Q: What does transition-state theory on ωB97M-V//r2SCAN+rVV10 give for the reaction O-H* + Hf(NMe2)4 → O-Hf(NMe2)3* + HNMe2 (Hf(NMe2)4 = tetrakis(dimethylamido)hafnium) at a full inhibitor layer of (3-aminopropyl)triethoxysilane (bound by APTES + H* → SiC7H18NO2* + C2H6O; 1.4 per nm²), less one molecule per cell, on amorphous SiO$_2$ with 4.1 OH/nm² (10 Pa gas pressure, 1.45 nm² cell) (remark: not checked against measurements; one patch of a glass that a learned potential made; the slab has a lower form; with estimated vibrations)?
A: The log10(k$_{des}$/s⁻¹) of the gaseous product at 250 °C is 13.0.